| formula | space group | system | method | remark | result |
|---|---|---|---|---|---|
| AlN | P6_3mc | Sc on Al's site at the threading edge (a-type) dislocation, Burgers vector 1/3⟨11-20⟩, line along [0001], glide plane (1-100), core structure: 4 ring, one defect per 10.0 Å of line | DFT (r2SCAN) | this method missed its lab check in Si; the clean core has a lower form, which was corrected for | binding energy to the dislocation in charge state 0 (positive = attractive) 2.35 eV |
| GaP | F-43m | interstitial Ni at the Ga core of the Lomer edge dislocation, Burgers vector 1/2⟨110⟩, line along ⟨110⟩, glide plane (001), core structure: 5/7 ring, one defect per 15.4 Å of line | dielectric-dependent r2SCAN hybrid on r2SCAN geometries | the same calculation in r2SCAN missed its lab check in Si; includes the potential of a charged line, which depends on the cell; the crystal between the cell's cores is strongly sheared | defect–dislocation interaction energy at EF = Eg/2 above the VBM, attraction counted as positive, charge +1 at the core and 0 in bulk 0.50 eV |
| Si | Fd-3m | S on Si's site at the Frank partial of interstitial type, Burgers vector 1/3⟨111⟩, line along ⟨110⟩, fault plane (111), core structure: 5/7 ring, with every atom fourfold, one defect per 15.4 Å of line | DFT (r2SCAN) | this method missed its lab check | dislocation binding energy for a Fermi level 0.16 eV above the valence band maximum, positive if attractive 1.42 eV; dislocation binding energy for a Fermi level 0.42 eV above the valence band maximum, positive if attractive 1.55 eV |
| Ge | Fd-3m | N on Ge's site at the 30° Shockley partial, Burgers vector 1/6⟨112⟩, line along ⟨110⟩, glide plane (111), core structure: glide set, with its core atoms paired along the line, one defect per 16.1 Å of line | HSE06 on r2SCAN geometries | the same calculation in r2SCAN missed its lab check in Si; the core shifts or is rebuilt, so it depends on the defects' spacing; an electronic state is unsure | dislocation binding energy for a Fermi level 0.11 eV above the valence band maximum, positive if attractive 0.88 eV; dislocation binding energy for a Fermi level 0.61 eV above the valence band maximum, positive if attractive 1.23 eV |
| GaN | P6_3mc | Ca on Ga's site at the threading edge (a-type) dislocation, Burgers vector 1/3⟨11-20⟩, line along [0001], glide plane (1-100), core structure: 5/7 ring, one defect per 10.4 Å of line | HSE06 on r2SCAN geometries | the same calculation in r2SCAN missed its lab check in Si | dislocation binding energy for a Fermi level 1.6 eV above the valence band maximum, positive if attractive 2.22 eV; dislocation binding energy for a Fermi level 2.8 eV above the valence band maximum, positive if attractive 2.03 eV |
| SiC | F-43m | interstitial Li at the Si core of the 30° Shockley partial, Burgers vector 1/6⟨112⟩, line along ⟨110⟩, glide plane (111), core structure: glide set, with its core atoms paired along the line, one defect per 12.3 Å of line | DFT (r2SCAN) | this method missed its lab check in Si | binding energy to the dislocation in charge state +1 (positive = attractive) 0.83 eV |
| GaSb | F-43m | Cd on Ga's site at the Ga core of the 30° Shockley partial, Burgers vector 1/6⟨112⟩, line along ⟨110⟩, glide plane (111), core structure: glide set, with its core atoms paired along the line, one defect per 17.3 Å of line | DFT (r2SCAN) | this method missed its lab check in Si; includes the potential of a charged line, which depends on the cell | binding energy to the dislocation in charge state -1 (positive = attractive) 0.18 eV |
| InP | F-43m | Ge on P's site at the In core of the 90° Shockley partial, Burgers vector 1/6⟨112⟩, line along ⟨110⟩, glide plane (111), core structure: glide set, with the double-period reconstruction, one defect per 16.7 Å of line | HSE06 on r2SCAN geometries | the same calculation in r2SCAN missed its lab check in Si; includes the potential of a charged line, which depends on the cell | dislocation binding energy for a Fermi level 0.82 eV above the valence band maximum, positive if attractive 0.95 eV; dislocation binding energy for a Fermi level 1.35 eV above the valence band maximum, positive if attractive 0.33 eV |
| GaAs | F-43m | Cu on Ga's site at the As core of the Frank partial of vacancy type, Burgers vector 1/3⟨111⟩, line along ⟨110⟩, fault plane (111), lowest core structure found, one defect per 16.0 Å of line | DFT (r2SCAN) | this method missed its lab check in Si | dislocation binding energy for a Fermi level 0.09 eV above the valence band maximum, positive if attractive 1.40 eV; dislocation binding energy for a Fermi level 0.85 eV above the valence band maximum, positive if attractive 0.63 eV |
| BP | F-43m | N on P's site at the P core of the 30° Shockley partial, Burgers vector 1/6⟨112⟩, line along ⟨110⟩, glide plane (111), core structure: glide set, with its core atoms paired along the line, one defect per 12.8 Å of line | HSE06 on r2SCAN geometries | the same calculation in r2SCAN missed its lab check in Si; includes the potential of a charged line, which depends on the cell | defect–dislocation interaction energy at EF = Eg/2 above the VBM, attraction counted as positive, charge -1 at the core and 0 in bulk 0.91 eV |
| AlSb | F-43m | Fe on Al's site at the Sb core of the 30° Shockley partial, Burgers vector 1/6⟨112⟩, line along ⟨110⟩, glide plane (111), core structure: glide set, with its core atoms paired along the line, one defect per 17.5 Å of line | DFT (r2SCAN) | this method missed its lab check in Si; includes the potential of a charged line, which depends on the cell | dislocation binding energy for a Fermi level 0.14 eV above the valence band maximum, positive if attractive 0.23 eV; dislocation binding energy for a Fermi level 0.78 eV above the valence band maximum, positive if attractive 0.50 eV |
| Mo | Im-3m | V on Mo's site at the ⟨100⟩ edge dislocation, Burgers vector ⟨100⟩, line along ⟨011⟩, glide plane (011), one defect per 8.9 Å of line | RPBE on PBEsol geometries | the same calculation in r2SCAN missed its lab check in other metals | defect–dislocation binding energy, positive for attraction 0.39 eV |
| CdTe | F-43m | interstitial Ag at the perfect screw dislocation, Burgers vector 1/2⟨110⟩, line along ⟨110⟩, core structure: shuffle set, in the middle of a six-membered ring, one defect per 18.5 Å of line | HSE06 on r2SCAN geometries | the same calculation in r2SCAN missed its lab check in Si; the core shifts or is rebuilt, so it depends on the defects' spacing | dislocation binding energy for a Fermi level 0.12 eV above the valence band maximum, positive if attractive 1.16 eV; dislocation binding energy for a Fermi level 1.41 eV above the valence band maximum, positive if attractive 0.67 eV |
| Nb | Im-3m | interstitial He at the 1/2⟨111⟩ screw dislocation, Burgers vector 1/2⟨111⟩, line along ⟨111⟩, one defect per 8.5 Å of line | RPBE on PBEsol geometries | the same calculation in r2SCAN missed its lab check in other metals; only the best place tried, as it's hardly bound or is repelled | defect–dislocation binding energy, positive for attraction 0.01 eV |